MnU2C3 in Immm was studied in r²SCAN, where its bandgap calculated with spin–orbit coupling (SOC) equals 0.00 eV.

Within HSE06, Rb$_{4}$CaCd$_{3}$Br$_{12}$ in Im$\bar{3}$m, cubic is found to have a bandgap calculated with spin–orbit coupling (SOC) of 2.93 eV.

Within HSE06, BaPdPtSb$_{2}$ in I4/mmm, tetragonal is found to have a bandgap calculated with spin–orbit coupling (SOC) of 0.00 eV.

Within r²SCAN, CrHf$_{3}$Se$_{6}$ in R$\bar{3}$, rhombohedral is found to have a bandgap calculated with spin–orbit coupling (SOC) of 0.00 eV.

Within r2SCAN+rVV10, La$_{2}$TeS in R$\bar{3}$m, rhombohedral is found to have a bandgap calculated with spin–orbit coupling (SOC) of 0.00 eV.

Within r²SCAN, Ag2CmO4 in C2/c is found to have a bandgap calculated with spin–orbit coupling (SOC) of 0.13 eV.

Ti2W2C3 in C2/m was studied in r²SCAN, where its bandgap calculated with spin–orbit coupling (SOC) equals 0.00 eV.

Experiment gives AgTe (orthorhombic, Pnma) a band gap of 0.73 eV. Within r2SCAN+rVV10, AgTe in C2/m, monoclinic is found to have a bandgap calculated with spin–orbit coupling (SOC) of 0.00 eV.

Within r²SCAN, Ta$_{4}$V$_{9}$ in R$\bar{3}$m, rhombohedral is found to have a bandgap calculated with spin–orbit coupling (SOC) of 0.00 eV.

Within HSE06, HfTe in I4$_{1}$md, tetragonal is found to have a bandgap calculated with spin–orbit coupling (SOC) of 0.00 eV.

antifluorite K2IrCl6 was studied in r2SCAN+rVV10, where its bandgap calculated with spin–orbit coupling (SOC) equals 0.00 eV.

Within r²SCAN, Sr2Pt3AuIn4 in P-4m2 is found to have a bandgap calculated with spin–orbit coupling (SOC) of 0.00 eV.

CaPtCd2 in Pnma was studied in r²SCAN, where its bandgap calculated with spin–orbit coupling (SOC) equals 0.00 eV.

HfPd$_{3}$Au$_{2}$ in Cmmm, orthorhombic was studied in r²SCAN, where its bandgap calculated with spin–orbit coupling (SOC) equals 0.00 eV.

Within r²SCAN, Ta$_{2}$VIr in P4$_{2}$/mmc, tetragonal is found to have a bandgap calculated with spin–orbit coupling (SOC) of 0.00 eV.

Cu5AgAu4 in P4/mmm was studied in r²SCAN, where its bandgap calculated with spin–orbit coupling (SOC) equals 0.00 eV.

Ba$_{3}$Zn$_{2}$Sb$_{4}$ in C2/m, monoclinic was studied in r2SCAN+rVV10, where its bandgap calculated with spin–orbit coupling (SOC) equals 0.00 eV.

BaIrZn2In in P4/mmm was studied in r²SCAN, where its bandgap calculated with spin–orbit coupling (SOC) equals 0.00 eV.

Within HSE06, Tl$_{2}$Te$_{2}$Se$_{3}$ in C2/m, monoclinic is found to have a bandgap calculated with spin–orbit coupling (SOC) of 0.00 eV.

Within r2SCAN+rVV10, Sn$_{6}$SbSe$_{3}$S$_{2}$ in C2/m, monoclinic is found to have a bandgap calculated with spin–orbit coupling (SOC) of 0.00 eV.

Within r²SCAN, Bi$_{2}$O$_{2}$(AsO$_{4}$) in P2$_{1}$/c, monoclinic is found to have a bandgap calculated with spin–orbit coupling (SOC) of 0.00 eV.

Within r²SCAN, Mg$_{2}$IrZn$_{2}$ in C2/c, monoclinic is found to have a bandgap calculated with spin–orbit coupling (SOC) of 0.00 eV.

Within r²SCAN, Sc2TiIr5B2 in P4/mbm is found to have a bandgap calculated with spin–orbit coupling (SOC) of 0.00 eV.

SrScAu in P4/nmm was studied in r²SCAN, where its bandgap calculated with spin–orbit coupling (SOC) equals 0.00 eV.